DFT results

PBEsol on HSE06 geometries predicts that a Si dangling bond (backed by two C and one N) (charge -1; 0.4 Å into the 4H-SiC from the interface; nearest its centre are Si at 0.0 Å, N at 1.9 Å and C at 2.0 Å) in a stack of N-incorporated SiO$_{2}$ on 4H-SiC(11$\bar{2}$0) (remark: atoms' shifts narrowly missed their lab check; one small model of the interface) has a defect-induced initial-state C 1s CLS of a single atom at 3.8 Å from the centre of the defect of -0.44 eV and a defect-induced initial-state N 1s CLS of a single atom at 3.8 Å from the centre of the defect of -0.44 eV.